With r2SCAN with HSE06 band edges + a polaron self-interaction correction, we obtain for cadmium replacing hafnium in ordered Hf₀.₅Zr₀.₅O₂ (space group P-1) (alloy with ordered site occupancies) (remark: a charge may not be stable; the host's gap may be too narrow; the carriers probably lie mostly on the host's atoms) an E(0/1-) - E_VBM of 1.11 eV, an E_CBM - E(0/1-) of 4.27 eV, an E(1-/2-) - E_VBM of 1.22 eV and an E_CBM - E(1-/2-) of 4.15 eV.
Calculations on an interstitial tantalum atom in rhombohedral lanthanum aluminate with hybrid DFT (HSE06) (remark: a lower state may be missing; the guest may have taken a host atom's site; spin-orbit coupling matters here, and is left out; less sure for a partly filled d or f shell; r2SCAN misplaces the host's 4f levels; an unsure finite-size correction; the host's gap may be too narrow; this method missed its lab check) yield an E(5+/4+) - E_VBM of 3.26 eV and an E_CBM - E(5+/4+) of 2.22 eV.